DFT results

Within PBEsol, cubic BaTiO3 [Pm-3m] (-0.5% uniaxial strain along [110]) is found to have a computed minimum direct band gap of 1.863 eV. Measurements on unstrained BaTiO3 (Pm-3m) find a band gap of 3.41 eV (thermal gap from high-temperature equilibrium conductivity (above 600 C), conductivity minimum vs PO2).
the indium aluminum arsenide InAl2As3 [#36] was studied in HSE06@PBE, where its computed minimum direct band gap equals 1.693 eV.
Li2HfMoO6 [R3] was studied in r2SCAN, where its computed minimum direct band gap equals 2.944 eV.
Within HSE06@PBE, Cd8SSeTe6 [Pmm2] is found to have a computed minimum direct band gap of 1.143 eV.
Within PBE+D3(BJ), Ge3N4 [#159] (+3% equibiaxial strain in (11-20)) is found to have a computed minimum direct band gap of 1.995 eV.
CaFCl [P4/nmm] (on the lattice of SrFCl) was studied in WC, where its computed minimum direct band gap equals 5.027 eV.
the gallium scandium aluminum oxide GaScAl2O6 [#146] (-2.25% equibiaxial strain in (0001)) was studied in GLLB-SC, where its computed minimum direct band gap equals 8.175 eV.
Within HSE06@PBE, the indium fluoride InF3 [#167] is found to have a computed minimum direct band gap of 6.058 eV. Measurements on InF3 (R-3c) find a band gap of 8.2 eV.
Within LDA, AlInGa2O6 [R3] (on the lattice of ScInGa2O6) is found to have a computed minimum direct band gap of 2.160 eV.
SnGeSi2O8 [Pm] was studied in r2SCAN+D3(BJ)-ATM, where its computed minimum direct band gap equals 3.272 eV.
Within GW (G0W0 from PBE), GeSi7 [#215] is found to have a computed minimum direct band gap of 0.866 eV.
the lithium selenide Li2Se [#225] was studied in HSE06, where its computed minimum direct band gap equals 4.724 eV.